Compound  System  Functional  Remark  Result
amorphous In54Al25W12Zn9 oxide  -  r2SCAN+rVV10  a learned potential made the glass  electronic dielectric constant 3.96; static dielectric constant 16.5
amorphous ZrO2  interstitial Mg  HSE06  this method failed its lab check; a learned potential made the glass; the carrier often lies away from the defect  standard deviation over sites of the transition level above valence band (+2/+1) 0.20 eV; standard deviation over sites of the transition level above valence band (+1/0) 0.17 eV